At the HISS level, Ca incorporated on the Al sublattice ($\mathrm{Ca_{Al}}$) in AlN (net spin 1 μB at charge 0 and 0 μB at charge -1) (remark: such values missed their lab check) shows a reorganization energy in charge state 0, from the optimized geometry of charge state -1 of 0.90 eV, a dimensionless Huang–Rhys coupling constant S for the defect relaxing in charge state 0 from its charge -1 geometry of 15, a 1D effective phonon energy ħΩ, charge 0, 0/-1 CCD of 51 meV, a reorganization energy in charge state -1, from the optimized geometry of charge state 0 of 0.94 eV, a dimensionless Huang–Rhys coupling constant S for the defect relaxing in charge state -1 from its charge 0 geometry of 15 and a 1D effective phonon energy ħΩ, charge -1, 0/-1 CCD of 55 meV.
According to hybrid DFT (HSE06), a vacancy next to F in an interstitial position ($\mathrm{V_{Ge}}$–$\mathrm{F_{i}}$) in Ge (net spin 1 μB at charge 0 and 2 μB at charge -1) (remark: the spin is unsure; such values missed their lab check) has a reorganization energy in charge state 0, from the optimized geometry of charge state -1 of 0.10 eV, a dimensionless Huang–Rhys coupling constant S for the defect relaxing in charge state 0 from its charge -1 geometry of 12, a 1D effective phonon energy ħΩ, charge 0, 0/-1 CCD of 9 meV, a reorganization energy in charge state -1, from the optimized geometry of charge state 0 of 0.12 eV, a dimensionless Huang–Rhys coupling constant S for the defect relaxing in charge state -1 from its charge 0 geometry of 14 and a 1D effective phonon energy ħΩ, charge -1, 0/-1 CCD of 9 meV.
According to HISS, Cr incorporated on the Zr sublattice ($\mathrm{Cr_{Zr}}$) in baddeleyite (ZrO$_2$) (net spin 1 μB at charge +1 and 2 μB at charge 0) (remark: such values missed their lab check) has a reorganization energy in charge state +1, from the optimized geometry of charge state 0 of 1.19 eV, a dimensionless Huang–Rhys coupling constant S for the defect relaxing in charge state +1 from its charge 0 geometry of 29, a 1D effective phonon energy ħΩ, charge +1, +1/0 CCD of 35 meV, a reorganization energy in charge state 0, from the optimized geometry of charge state +1 of 1.45 eV, a dimensionless Huang–Rhys coupling constant S for the defect relaxing in charge state 0 from its charge +1 geometry of 39 and a 1D effective phonon energy ħΩ, charge 0, +1/0 CCD of 33 meV.
At the DD-r²SCAN level, Mn incorporated on the Hf sublattice ($\mathrm{Mn_{Hf}}$) in monoclinic HfO$_2$ (net spin 4 μB at charge -1 and 5 μB at charge -2) (remark: such values missed their lab check) shows a reorganization energy in charge state -1, from the optimized geometry of charge state -2 of 1.42 eV, a dimensionless Huang–Rhys coupling constant S for the defect relaxing in charge state -1 from its charge -2 geometry of 31, a 1D effective phonon energy ħΩ, charge -1, -1/-2 CCD of 41 meV, a reorganization energy in charge state -2, from the optimized geometry of charge state -1 of 1.65 eV, a dimensionless Huang–Rhys coupling constant S for the defect relaxing in charge state -2 from its charge -1 geometry of 43 and a 1D effective phonon energy ħΩ, charge -2, -1/-2 CCD of 35 meV.
According to DFT (r2SCAN), Co incorporated on the Ga sublattice ($\mathrm{Co_{Ga}}$) in InGaZnO$_4$ (space group P2/m, #10) (with its cations ordered, net spin 3 μB at charge +1 and 4 μB at charge 0) (remark: the spin is unsure; a lower electronic state was found; from an extrapolated curve; such values missed their lab check) has a reorganization energy in charge state +1, from the optimized geometry of charge state 0 of 0.68 eV and a dimensionless Huang–Rhys coupling constant S for the defect relaxing in charge state +1 from its charge 0 geometry of 15.
According to DFT (r2SCAN), interstitial Ir in alpha-Al2O3 (space group R-3c) (net spin 0 μB at charge -1 and 1 μB at charge -2) (remark: the same atoms are lower as another defect; such values missed their lab check) has a reorganization energy in charge state -1, from the optimized geometry of charge state -2 of 2.65 eV.
At the HISS level, a vacancy of Si next to interstitial F in diamond cubic Si (space group Fd-3m) (net spin 0 μB at charge +1 and 1 μB at charge 0) (remark: such values missed their lab check) shows a reorganization energy in charge state +1, from the optimized geometry of charge state 0 of 0.31 eV and a reorganization energy in charge state 0, from the optimized geometry of charge state +1 of 0.01 eV.
At the HISS level, Rh incorporated on the Si sublattice ($\mathrm{Rh_{Si}}$) in β-Si$_3$N$_4$ (space group P6$_3$/m, #176) (net spin 3 μB at charge -2 and 2 μB at charge -3, in a metastable form at charge -3) (remark: one charge is never the lowest (negative U); such values missed their lab check) shows a reorganization energy in charge state -2, from the optimized geometry of charge state -3 of 0.78 eV, a dimensionless Huang–Rhys coupling constant S for the defect relaxing in charge state -2 from its charge -3 geometry of 23, a 1D effective phonon energy ħΩ, charge -2, -2/-3 CCD of 26 meV, a reorganization energy in charge state -3, from the optimized geometry of charge state -2 of 0.70 eV, a dimensionless Huang–Rhys coupling constant S for the defect relaxing in charge state -3 from its charge -2 geometry of 22 and a 1D effective phonon energy ħΩ, charge -3, -2/-3 CCD of 24 meV.
According to HISS, Ni in an interstitial position ($\mathrm{Ni_{i}}$) in GaAs (net spin 1 μB at charge +1 and 0 μB at charge 0, in a metastable form at charge 0) (remark: such values missed their lab check) has a reorganization energy in charge state +1, from the optimized geometry of charge state 0 of 0.26 eV and a reorganization energy in charge state 0, from the optimized geometry of charge state +1 of 0.69 eV.
According to DD-r²SCAN, As incorporated on the O sublattice ($\mathrm{As_{O}}$) in β-Ga$_2$O$_3$ (on the O site with 4 Ga neighbours at a mean 2.01 Å, net spin 0 μB at charge +3 and 1 μB at charge +2, in a metastable form at charge +2) (remark: it has rearranged away from the named sites; one charge is never the lowest (negative U); such values missed their lab check) has a reorganization energy in charge state +3, from the optimized geometry of charge state +2 of 2.05 eV, a dimensionless Huang–Rhys coupling constant S for the defect relaxing in charge state +3 from its charge +2 geometry of 57, a 1D effective phonon energy ħΩ, charge +3, +3/+2 CCD of 33 meV and a 1D effective phonon energy ħΩ, charge +2, +3/+2 CCD of 35 meV.
According to HISS, Sn incorporated on the Ga sublattice next to the Ga vacancy ($\mathrm{Sn_{Ga}}$–$\mathrm{V_{Ga}}$) in GaN (net spin 1 μB at charge -1 and 0 μB at charge -2) (remark: such values missed their lab check) has a reorganization energy in charge state -1, from the optimized geometry of charge state -2 of 0.70 eV, a dimensionless Huang–Rhys coupling constant S for the defect relaxing in charge state -1 from its charge -2 geometry of 16, a 1D effective phonon energy ħΩ, charge -1, -1/-2 CCD of 40 meV, a reorganization energy in charge state -2, from the optimized geometry of charge state -1 of 0.74 eV, a dimensionless Huang–Rhys coupling constant S for the defect relaxing in charge state -2 from its charge -1 geometry of 15 and a 1D effective phonon energy ħΩ, charge -2, -1/-2 CCD of 43 meV.
At the hybrid DFT (HSE06) level, Fe in an interstitial position ($\mathrm{Fe_{i}}$) in α-quartz SiO$_2$ (space group P3$_2$21, #154) (net spin 3 μB at charge -1 and 2 μB at charge -2, in a metastable form at charge -1) (remark: such values missed their lab check) shows a reorganization energy in charge state -1, from the optimized geometry of charge state -2 of 1.34 eV, a dimensionless Huang–Rhys coupling constant S for the defect relaxing in charge state -1 from its charge -2 geometry of 49, a 1D effective phonon energy ħΩ, charge -1, -1/-2 CCD of 22 meV, a reorganization energy in charge state -2, from the optimized geometry of charge state -1 of 1.46 eV, a dimensionless Huang–Rhys coupling constant S for the defect relaxing in charge state -2 from its charge -1 geometry of 59 and a 1D effective phonon energy ħΩ, charge -2, -1/-2 CCD of 20 meV.
According to hybrid DFT (HSE06), B in an interstitial position ($\mathrm{B_{i}}$) in 4H-SiC (space group P6$_3$mc, #186) (net spin 0 μB at charge +3 and 1 μB at charge +2, in a metastable form at charge +2) (remark: such values missed their lab check) has a reorganization energy in charge state +3, from the optimized geometry of charge state +2 of 0.92 eV.
At the HISS level, Pd on Si's site in zinc-blende SiGe (space group F-43m) (an ordered alloy, net spin 0 μB at charge 0 and 1 μB at charge -1) (remark: the same atoms are lower as another defect; the spin is unsure; such values missed their lab check) shows a reorganization energy in charge state 0, from the optimized geometry of charge state -1 of 0.17 eV, a dimensionless Huang–Rhys coupling constant S for the defect relaxing in charge state 0 from its charge -1 geometry of 15, a 1D effective phonon energy ħΩ, charge 0, 0/-1 CCD of 12 meV, a reorganization energy in charge state -1, from the optimized geometry of charge state 0 of 0.16 eV, a dimensionless Huang–Rhys coupling constant S for the defect relaxing in charge state -1 from its charge 0 geometry of 17 and a 1D effective phonon energy ħΩ, charge -1, 0/-1 CCD of 10 meV.
At the hybrid DFT (HSE06) level, the O vacancy next to H in an interstitial position ($\mathrm{V_{O}}$–$\mathrm{H_{i}}$) in ZnO (net spin 0 μB at charge +3 and 1 μB at charge +2, in a metastable form at charge +3) (remark: one charge is never the lowest (negative U); the pair isn't bound at some charges; such values missed their lab check) shows a reorganization energy in charge state +3, from the optimized geometry of charge state +2 of 1.23 eV.
At the hybrid DFT (HSE06) level, the La vacancy ($\mathrm{V_{La}}$) in A-La$_2$O$_3$ (net spin 1 μB at charge 0 and 0 μB at charge -1, in a metastable form at charge 0) (remark: the same atoms are lower as another defect; from an extrapolated curve; such values missed their lab check) shows a reorganization energy in charge state 0, from the optimized geometry of charge state -1 of 1.05 eV and a dimensionless Huang–Rhys coupling constant S for the defect relaxing in charge state 0 from its charge -1 geometry of 41.